Calculated properties

WC predicts that InGa3As4 (space group Amm2) has a calculated Eg of 0.0 eV. Measurements on In0.25Ga0.75As (alloy, F-43m) find a band gap of 1.18 eV (film, strained on GaAs, optical measurement).